Calculations on the (001) surface of scheelite-type RbTcO4 (I41/a) (6.5 Å film) with DFT-PBE yield a calculated energy gap of 3.4 eV. Calculations on InN5Sc2Y2 (C2/m) with DFT-PBEsol yield a harmonic mean of the directional hole effective masses of 0.561 m0, a polycrystalline shear modulus in the Voigt-Reuss-Hill approximation of 119.5 GPa, an E_Hill of 294.4 GPa, a Poisson's ratio (Voigt–Reuss–Hill average) of 0.232 and a polycrystalline longitudinal sound velocity of 7.610 km/s. With HSE06@PBE, we obtain for a two-dimensional crystal of AsO4P (Pnma) (N = 3 layers) a calculated energy gap of 5.9 eV. Calculations on Br2Cl3IPb2Rb2 (Pmm2) with DFT-r2SCAN yield a heat of formation of -1.6 eV per atom. With DFT-PBE, we obtain for the V_O[0] defect (next to 2 Ge and 1 Si) in GeO4Si (P21/c) (36 atoms/cell) a calculated largest E_g near the Fermi energy of 2.753 eV and a calculated ε(lowest unoccupied) − ε(highest occupied) of 2.753 eV. With rev-vdW-DF2, we obtain for the V_S[0] defect (site 2 of 2) in Pt2S2SeTe (P3m1) (24 atoms/cell) a mean radial displacement of the defect's first coordination shell (positive outward) of 0.033 Å and a max. displacement of host atoms of 0.142 Å. Calculations on the (100) surface of TiGeSi (Fdd2) (7.3 Å film) with PET-OMat-S (machine-learned potential) yield a surface energy σ of 1.7 J/m². With DFT-PBE, we obtain for the (110) surface of KHg2 (Imma) (9.0 Å film) a work function Φ of 2.8 eV. Calculations on the (100) surface of BaCdPF (P4/nmm) (10.9 Å film) with PBE+D3(BJ) yield an EA of 2.5 eV. Calculations on O6PrSbSr2 (Fm-3m) with DFT-PBEsol yield a net magnetic moment μ of 0.2 Bohr magnetons per atom. With DFT-PBE, we obtain for Br6CaPd (R-3) an a-axis length of 6.700 Å and a unit cell dimension c of 18.56 Å. Calculations on the (110) surface of PtNiGeSi (P4mm) (7.1 Å film) with PET-OMat-S (machine-learned potential) yield a surface energy σ of 0.5 J/m². With DFT-PBEsol, we obtain for the (110) CNZr2 surface (P4/mmm) (film thickness 11.6 Å) (remark: doubtful: it includes the strain energy of another functional's geometry) a surface energy σ of 1.7 J/m². Calculations on the (110) B3 AlSb surface (film thickness 4.4 Å) with DFT-r2SCAN yield a surface energy σ of 0.5 J/m². With SevenNet-l3i5 (machine-learned potential), we obtain for In2SSe (P-3m1) (remark: doubtful: it includes the strain energy of another functional's geometry) a heat of formation of -0.5 eV per atom. Calculations on the (010) surface of Mg3ZnO4 (C2/m) (4.5 Å film) with rigid-ion Morse (force field) yield a surface energy σ of 2.0 J/m².